* Zr5N4 (I4/m): DFT (r2SCAN) current spin polarization P (majority minus minority) 0.00 %, smallest principal value of the plasma frequency tensor 3.39 eV, ħω_p (largest principal component) 4.25 eV, resistivity–mean free path product 13.6 10⁻¹⁶ Ω m², best-axis ρλ product 12.3 10⁻¹⁶ Ω m², resistivity × electron MFP, worst axis 17.4 10⁻¹⁶ Ω m²
* Pb₄Sb₃ (R3̄m): DFT (r2SCAN) current spin polarization P (majority minus minority) 0.00 %, smallest principal value of the plasma frequency tensor 3.35 eV, ħω_p (largest principal component) 5.09 eV, resistivity–mean free path product 20.5 10⁻¹⁶ Ω m², best-axis ρλ product 17.4 10⁻¹⁶ Ω m², resistivity × electron MFP, worst axis 31.8 10⁻¹⁶ Ω m²
* In₂Ta₂CS₂ (R3̄m): DFT (r2SCAN) current spin polarization P (majority minus minority) 0.00 %, smallest principal value of the plasma frequency tensor 2.53 eV, ħω_p (largest principal component) 6.93 eV, resistivity–mean free path product 14.2 10⁻¹⁶ Ω m², best-axis ρλ product 10.4 10⁻¹⁶ Ω m², resistivity × electron MFP, worst axis 52.2 10⁻¹⁶ Ω m²
* 1T-niobium disulphide: r²SCAN+rVV10 current spin polarization P (majority minus minority) 0.00 %, rms group velocity of electrons at the Fermi energy 4.77 10⁵ m/s, smallest principal value of the plasma frequency tensor 2.03 eV, resistivity–mean free path product 12.6 10⁻¹⁶ Ω m², best-axis ρλ product 9.1 10⁻¹⁶ Ω m², resistivity × electron MFP, worst axis 51.6 10⁻¹⁶ Ω m²